Simulation summary

formula & system & method & shortest distance from the molecule's Ru to the surface's Pt [Å] & shortest distance from the molecule's C to the surface's Pt [Å] & height of the precursor's Ru above the undisturbed layer's top heavy atom [Å] & net Bader charge of the adsorbed molecule [e] \\
\hline
Pt(111) (clean surface) & tricarbonyl(trimethylenemethane)ruthenium adsorbed on a full inhibitor layer of (dimethylamino)trimethylsilane (bound by SiMe3(NMe2) → SiC5H14N* + ½ H2; 1.8 per nm²), less one molecule per cell,, 1.67 nm² supercell & r2SCAN+rVV10 & 2.57 & 2.01 & -2.9 & -0.16 \\